In2Ni6N in P4/mmm, neutral vacant In site (VIn), relative to the pure elements, supercell of 36 atoms / DFT (r2SCAN) / E_f: 2.13 eV
SnAg3Y3Se8 in R-3m, neutral vacant Y site (VY), relative to the pure elements, supercell of 30 atoms / r2SCAN+SOC (remark: doubtful: it includes the strain energy of another functional's geometry) / E_f: 7.05 eV
half-Heusler BiPdY, neutral Y-on-Bi antisite defect (YBi), relative to the pure elements, supercell of 24 atoms / DFT (r2SCAN) / E_f: 2.88 eV
TiUCsTe5 in Pmma, neutral vacant Te site (VTe) (4-fold site), relative to the pure elements, supercell of 32 atoms / DFT (PBEsol) / E_f: 1.42 eV
In2AlAs3 in P63mc, neutral As-on-In antisite (site 2 of 2), 36-atom cell, from the pure elements / DFT (r2SCAN) / E_f: 1.93 eV
PtNiSr3O6 in R-3c, neutral native Pt interstitial (Pt_i), relative to the pure elements, supercell of 44 atoms / DFT (r2SCAN) / E_f: 3.41 eV
ZrTi4VN6 in P1, neutral N vacancy (next to 3 Ti, 2 V and 1 Zr), 36-atom cell, from the pure elements / DFT (r2SCAN) / E_f: 2.68 eV
Co6SrS8 in R-3, neutral vacant Co site (VCo), relative to the pure elements, supercell of 30 atoms / DFT-LDA (remark: doubtful: it includes the strain energy of another functional's geometry) / E_f: 1.68 eV